Calculated properties

With PW91, we obtain for Ag3Cu3In2 [Pm, No. 6] a DOS near EF (about ±0.2 eV) of 0.302 states/eV per atom. With PBEsol, we obtain for an isolated sheet of FeBrCl a lowest ω_opt(Γ) (< 0 if imaginary) of -37.15 cm⁻¹.